Computed values

Q: What does HSE06 on r2SCAN+rVV10 geometries give for Pca2₁ ZrO2 with 3.12% Mg on cation sites, compensated by vacancies on 1.56% of O sites ((001) film, εxx = εyy = 0%, single SQS cell (Zr31MgO63), lowest unconstrained switching pathway found, 32 f.u. switched)?
A: The computed band gap (at the transition state) is 5.38 eV.

Task: estimate the DFT (PBEsol) result for tetragonal P42/nmc Hf0.5Zr0.5O2 with Si substituting 6.25% of the cations (+3% biaxial strain relative to the polar phase's (111) plane, lowest-energy orientation for this phase, one Hf15Zr15Si2O64 SQS cell) (remark: not checked against measurements; the tetragonal cell is distorted, and is tetragonal only on average).
Answer: computed band gap (counting any defect levels) 4.06 eV

Task: estimate the r2SCAN+rVV10 result for tetragonal (P42/nmc) ZrO2 with Sr on 9.38% of the cation sites and compensating vacancies on 4.69% of the O sites (stress-free, one quasi-random Zr29Sr3O61 cell) (remark: not checked against measurements; the tetragonal cell is distorted, and is tetragonal only on average; nearer to cubic than to tetragonal).
Answer: computed band gap (counting any defect levels) 4.05 eV

Task: estimate the r2SCAN meta-GGA result for Sc-doped rocksalt GaN with 41.7% of the cation sites substituted (fully relaxed, single Ga28Sc20N48 SQS) (remark: the same calculation in HSE06 missed its lab check).
Answer: computed band gap (counting any defect levels) 1.98 eV

Q: What does rev-vdW-DF2 give for a GaS monolayer on a polar CuInP2S6 monolayer (cells: √3×√3 on 1×1, rotation: 30°, strained to fit: polar layer, its dipole: toward GaS, its contact side: with Cu) (remark: not checked against measurements)?
A: The computed band gap is 1.49 eV.

Q: What does HSE06 on r2SCAN+rVV10 geometries give for BaTiO3 (perovskite, 8 f.u. cell, 2 Zr in place of Ti) (stress-free monoclinic Cm structure, one SQS configuration) (remark: not checked against measurements)?
A: The computed band gap is 3.97 eV.

Task: estimate the r2SCAN meta-GGA result for lutetium and tantalum co-doped tetragonal-phase Hf0.5Zr0.5O2 (P42/nmc), at 3.12% and 3.12% of cation sites, respectively (fully relaxed, single Hf15Zr15LuTaO64 SQS) (remark: not checked against measurements).
Answer: computed band gap (counting any defect levels) 4.36 eV

Q: What does DFT-LDA give for Pca2₁ Hf0.5Zr0.5O2 with 3.12% Ca on cation sites, compensated by vacancies on 1.56% of O sites (fully relaxed, single Zr16Hf15CaO63 SQS) (remark: not checked against measurements)?
A: The computed band gap (counting any defect levels) is 3.53 eV.